monoclinic ordered LiBr$_{0.5}$I$_{0.5}$ in Cm, no. 8, Se$_\text{Br}$ defect (site 1 of 2), 1/12 substitution
functional: GGA-PBEsol
ΔE$_{sub}$: 2.89 eV